Computed values

Compound & Functional & Shortest adatom–Re bond length at the saddle point of the hop with the lowest activation energy [Å] & z$_{TS}$ − z$_{top}$(clean) for the lowest-barrier hop [Å] & Bader charge at the saddle point for the most favorable hop [e] & Magnitude of the adatom's Hirshfeld spin moment at the transition state of the lowest-barrier hop [μB] \\
\hline
Nb adatom on Re(0001) & r²SCAN+rVV10 & 2.40 & 1.91 & 0.65 & 0.27 \\